Computed values

Formula, Symmetry, Theory, ΔEf [eV/atom]
BaMg2Pb2, P4/nmm, DFT-PBE, -0.4
Si2H6Te (disilyl telluride), "Pnn2, orthorhombic", r2SCAN+D4, 0.0
LiCaRu2P2, "P4mm, tetragonal", DFT-r2SCAN, -0.9
NaSbO2(OH)2, "P2_12_12, orthorhombic", r2SCAN+rVV10, -1.5
Zr5IrSb3, "P6_3/mcm, hexagonal", DFT-r2SCAN, -0.8
TlSr4BiCu2O10, I4/mmm, DFT-r2SCAN, -1.9
Ge3As4O12, "P-43m, cubic", DFT-PBE, -1.3
Fe9Ir7, Pm-3m, DFT-r2SCAN, -0.2
Li3CoNiGa3, R3m, DFT-r2SCAN, -0.3
MgBe2O3, "Cmc2_1, orthorhombic", DFT-HSE06, -2.8
irarsite (IrAsS), "P2_13, cubic", r2SCAN+rVV10, -0.7
Ni3Mn5O12, "R3, rhombohedral", r2SCAN+U, -1.7
SrMg2Sb2, "P-3m1, trigonal", DFT-r2SCAN, -0.9
La2OsIr3Si4, "C222, orthorhombic", DFT-PBE, -1.0
Ni3O4, "Cmmm, orthorhombic", DFT-HSE06, -1.2
YThAsTe2, "R3m, rhombohedral", r2SCAN+rVV10, -1.5